A surface Al atom (bonded to 6 Ru and 3 Al, and to Cl of the adsorbate; level with the adsorbate-free surface's top heavy atom) beside reacted SiHCl3 (split into Cl2Si (on Ru), H (on Ru) and Cl (on Al and Ru)) on clean (110) surface of RuAl (surface concentration Γ = 1.00 nm⁻²) was studied in RPBE ΔSCF on r2SCAN+rVV10 geometries (remark: its lab check passed, but had no case like this; other products may be lower), where its core-level Al 2p3/2 binding-energy shift (relative to the substrate's own line) equals 0.63 eV.
A surface Al atom (bonded to 3 O, and to S of the adsorbate; level with the adsorbate-free surface's top heavy atom) beside reacted H2S (split into SH (on Al) and H (on O)) on bare a-Al₂O₃ (surface concentration Γ = 0.90 nm⁻²) was studied in HSE06 ΔSCF on r2SCAN+rVV10 geometries (remark: its lab check passed, but had no case like this; one small patch, and a learned potential made the glass; other products may be lower), where its core-level Al 2p3/2 binding-energy shift (relative to the substrate's own line) equals -0.43 eV.
Within PBEsol ΔSCF on r2SCAN+rVV10 geometries, a surface Al atom (bonded to 3 N, and to O of the adsorbate; 0.1 Å below the adsorbate-free surface's top heavy atom) beside intact adsorbed iPrOH on clean (10-10) surface of AlN (surface concentration Γ = 1.08 nm⁻²) (remark: its lab check passed, but had no case like this; at best metastable, as a reacted form is lower) is found to have a core-level Al 2p3/2 binding-energy shift (relative to the substrate's own line) of 0.56 eV.
Within HSE06 ΔSCF on r2SCAN+rVV10 geometries, an Al atom (in C2H6Al; bonded to 2 C, and to 2 O of the surface) of reacted AlMe3 (split into C2H6Al (on O and Zn) and CH3 (on In)) on bare a-InGaZnO₄ (surface concentration Γ = 0.86 nm⁻²) (remark: not checked against measurements; one small patch, and a learned potential made the glass; other products may be lower) is found to have a core-level Al 2p3/2 binding-energy shift (relative to Al bonded to 3 C in gaseous AlMe3) of 0.05 eV.
Within PBEsol ΔSCF on r2SCAN+rVV10 geometries, a surface Al atom (bonded to 6 Ni and 4 Al, and to N of the adsorbate; level with the adsorbate-free surface's top heavy atom) beside intact adsorbed Co(CO)3(NO) on clean (110) surface of NiAl (surface concentration Γ = 1.08 nm⁻²) (remark: its lab check passed, but had no case like this) is found to have a core-level Al 2p3/2 binding-energy shift (relative to the substrate's own line) of 0.00 eV.
Within PBEsol ΔSCF on r2SCAN+rVV10 geometries, an Al atom (in C4H10AlO; bonded to O and C, and to 2 Ru of the surface) of reacted AlMe2(OiPr) (split into C4H10AlO (on Ru) and CH3 (on Ru)) on pristine ruthenium (0001) substrate (surface concentration Γ = 0.99 nm⁻²) (remark: not checked against measurements; other products may be lower) is found to have a core-level Al 2p3/2 binding-energy shift (relative to Al bonded to O and 2 C in gaseous AlMe2(OiPr), after adding the adsorbate-free surface's work function) of -1.66 eV.
Within PBEsol ΔSCF on r2SCAN+rVV10 geometries, an Al atom (bonded to 3 Cl, and to O of the surface) of intact adsorbed AlCl3 on a-SiO₂ with OH coverage of 4.1 nm⁻² (surface concentration Γ = 0.69 nm⁻²) (remark: not checked against measurements; one small patch, and a learned potential made the glass; the surface is metastable, as it has a lower form) is found to have a core-level Al 2p3/2 binding-energy shift (relative to Al bonded to 3 Cl in gaseous AlCl3) of -1.54 eV.